First-principles data

When an isolated slab with 6 metal-atom layers built from bulk P21/c Hf$_{0.5}$Zr$_{0.5}$O$_2$ in the (001) orientation (Hf/Zr alternating planes, 2×1 cell, bare surfaces, 1 Ba_Hf and 1 V_O per 53 Å² cell, dopants in the surface cation layer of the face whose vacuum level was lower before doping) is calculated with LDA on r2SCAN+rVV10 geometries (remark: not checked against measurements; includes a lasting rearrangement of the host), the solution energy (taking up rock-salt BaO and giving off monoclinic HfO2) is -2.140 eV per Ba and the change on doping in the vacuum-level step (face with the higher vacuum level before doping minus face with the lower vacuum level before doping) is 1.72 eV.

We ran r2SCAN on r2SCAN+rVV10 geometries on an isolated slab with 6 metal-atom layers built from bulk P21/c HfO$_2$ in the (001) orientation (p(2×1), clean surfaces, 1 substitutional Ba at Hf sites with 1 O vacancy per 53 Å² cell, dopants in the surface cation layer) (remark: not checked against measurements; includes a lasting rearrangement of the host) and found that its solution energy (taking up rock-salt BaO and giving off monoclinic HfO2) is -1.744 eV per Ba and its change on doping in the vacuum-level step (face near the dopants minus far face) is -1.85 eV.